Computed values

RPBE//rev-vdW-DF2 predicts that O2 on the (10-15) face of ruthenium precovered by 1,3-cyclohexadiene at 1.2 per nm² (1.69 nm² cell, chd: 1,3-cyclohexadiene) (remark: the same calculation in rev-vdW-DF2 missed its lab check on clean surfaces; an adsorbed state may be short-lived; it may split as it lands) has an adsorption energy (negative values indicate binding) of -1.92 eV.
rev-vdW-DF2//r2SCAN+rVV10 predicts that OH on fluorinated α-Al2O3(1-102) with a terminal F coverage of 8.2 nm⁻² and a bridging F coverage of 8.2 nm⁻² (molecularly adsorbed at 0.82 per nm²) (remark: not checked against measurements; the gap nearly closes, so it's sensitive to the cell and method; the surface is metastable, as it has a lower form; a bond of the surface opens) has an E_ads (negative for stable adsorption) of -1.84 eV.